| compound | space group | case | functional | strain-induced change in total energy [meV/atom] | average in-plane stress (tensile positive) [GPa] |
|---|---|---|---|---|---|
| KPtO6I | P312 | +1.5% biaxial strain in the (11-20) plane | LDA | 1.989 | 1.383 |
| Mg2CdZnO4 | P-4m2 | +3% biaxial strain in the (001) plane, other dimensions held | MACE-MPA-0 (machine-learned potential) | 15.40 | 5.832 |